{"compound": "α-cristobalite SiO₂(101) pre-covered with 4.9 F/nm² and then loaded with 4.9 HF/nm²", "system": "recoil ejection of HF from the surface, kick along the outward normal to the group HF as a whole, which has no covalent bonds to the surface and whose F lies 1.21 Å below the highest atom, 1.63 nm² cell at 0 K, one trajectory after a recoil of 1.106 eV", "method": "r²SCAN molecular dynamics", "remark": "may be off, as the trajectory didn't conserve energy well", "net potential-energy increase ΔE_p after 16.3 fs [eV]": 0.04, "net potential-energy increase ΔE_p after 32.8 fs [eV]": 0.14, "net potential-energy increase ΔE_p after 49.3 fs [eV]": 0.29, "net potential-energy increase ΔE_p after 68.8 fs [eV]": 0.47, "net potential-energy increase ΔE_p after 92.8 fs [eV]": 0.63, "net potential-energy increase ΔE_p after 119.8 fs [eV]": 0.74}